According to r2SCAN, tetragonal magnesium nickel oxide (Mg<sub>4</sub>NiO<sub>5</sub>) (space group No. 87) has a ρ of 4.24 g/cm^3, an energy relative to competing phases of 6 meV per atom and a cohesive energy of the solid of 5.19 eV atom⁻¹. At the r²SCAN+rVV10 level, hexagonal InSn intermetallic (space group No. 191) shows a total magnetic moment per atom of 0.00 μB/atom. At the r2SCAN level, the (021) monoclinic ditungsten trinitride surface (space group No. 8) shows a surface energy σ of 2.52 J m-2. According to r2SCAN, monoclinic zirconium platinum boride (Zr<sub>3</sub>PtB<sub>3</sub>) (space group No. 10) has a ρ of 8.64 g/cm^3, an energy relative to competing phases of 85 meV per atom, a cohesive energy of the solid of 6.85 eV atom⁻¹ and a DOS at the Fermi level of 0.35 per eV per atom. At the HSE06+D3 level, SbAsS3 (space group Pnma) shows a theoretical minimum vertical gap between the valence and conduction bands of 1.27 eV and a ρ of 4.51 g/cm^3. Measurements on SbAsS3 (getchellite, P21/c) find a density of 3.92 g/cm³. According to r²SCAN+rVV10, K₃SmSb₂ (space group Cmce) (non-spin-polarized) has a ρ of 3.42 g/cm^3. At the r²SCAN+rVV10 level, monoclinic tantalum selenide (Ta<sub>2</sub>Se<sub>5</sub>) (space group No. 11) (spin-unpolarized) shows a ρ of 7.83 g/cm^3 and a DOS at the Fermi level of 0.33 per eV per atom. At the r²SCAN+rVV10 level, Be4SnS4 (space group Imm2) shows a total magnetic moment per atom of 0.00 μB/atom.